First-principles data

With r2SCAN+rVV10, we obtain for Sc2Rh3Au3 (P4mm) an enthalpy of formation of -0.70 eV atom⁻¹.

Calculations on bismuth tungsten oxide (Aea2) with r2SCAN yield an energy of the self-trapped hole level above the valence band maximum of 1.09 eV and an EST (hole) of 0.365 eV.

Calculations on ZnBeTe2 (I-42d) with r2SCAN+rVV10 yield an enthalpy of formation of -0.49 eV atom⁻¹.

With HSE06, we obtain for ordered InAs0.875P0.125 (F-43m) a magnetic moment of 0.00 μ_B/atom.

Calculations on a (010) slab of FeGaAl (Pmmm) with r2SCAN yield a surface formation energy of 1.54 J/m^2.

With RPA on RPBE's orbitals, for r2SCAN's lowest face, we obtain for galena (PbS) (Fm-3m) a surface energy in the random phase approximation of 0.41 J/m^2.

With r2SCAN+rVV10, we obtain for Rb4ZrTe4 (P42/nmc) a shear modulus of 5 GPa and a modulus of elasticity in tension of 14 GPa.

With r2SCAN+rVV10, we obtain for RbBiTe2 (R-3m) an enthalpy of formation of -0.73 eV atom⁻¹.

Calculations on alpha-barium aluminum pentafluoride with DD-r2SCANH with spin-orbit coupling yield an offset of the lowest direct gap above the band gap computed with DD-r²SCANH of 0.00 eV.

Calculations on SrCu2O4 (I4_1/a) with PBEsol yield a shear modulus of 45 GPa and a modulus of elasticity in tension of 120 GPa.

With r2SCAN, we obtain for helium in an interstitial position in ordered TiGe1.5Si0.5 (Pmma) a binding energy of a single interstitial He atom of -3.32 eV, a relaxation volume of one He interstitial of 13.3 Å³ and a change in total magnetic moment of the cell on adding one He atom of 0.00 Bohr magnetons.

Calculations on interstitial Br in InAsS4 (I-4) with r2SCAN, against HSE06's band edges (remark: relaxed again to a volume 9% larger than its try's) yield a donor transition level below the conduction band minimum of 1.43 eV, an acceptor ionization energy of 1.61 eV and an energy separation between the deepest defect level and the nearest band edge of 1.43 eV.

With r2SCAN, we obtain for Pt at infinite dilution in Co25Ni4 (I-43m) an enthalpy of solution of Pt of -0.79 eV, a solution enthalpy ΔH_sol of Pt at the solid solubility limit of -0.32 eV and a Pt-induced volume change per dopant atom of 3.8 Å³.

With r2SCAN, we obtain for Cu16Fe7InSn8Se32 (I-42m) an enthalpy of formation of -0.36 eV atom⁻¹.

With a hydrogen-like model (on r2SCAN's band mass), we obtain for interstitial P in inverse spinel Zn2SnO4 (Imma) (remark: a hydrogen-like estimate) a donor transition level below the conduction band minimum of 0.03 eV.

With r2SCAN, we obtain for the (10-1) surface of La5Ta2O12 (C2/m) a surface formation energy of 0.95 J/m^2.